Simulation summary

HSE06 hybrid DFT run on NbTa5Mo6 (space group Immm) (remark: doubtful: it includes the strain energy of another functional's geometry) finished: formation energy per atom = -0.19 eV/atom
DFT (PBEsol) run on monoclinic BeMg2Te2Se (space group Cm) finished: reciprocal of the direction-averaged inverse hole effective mass = 0.447 m_0, Hill-averaged shear modulus G_H = 15.31 GPa, Young's modulus (Voigt–Reuss–Hill average) = 41.18 GPa, polycrystalline Poisson's ratio ν (Hill average) = 0.345, longitudinal wave velocity of the polycrystalline aggregate = 4.017 km/s
BEEF-vdW run on Ca2Au2Ag3 (space group C2/m) finished: volume per atom = 23.2 Å3/atom
DFT (PBEsol) run on orthorhombic BaPbZr2O6 (space group Pmm2) (remark: doubtful) finished: reciprocal of the direction-averaged inverse hole effective mass = 1.717 m_0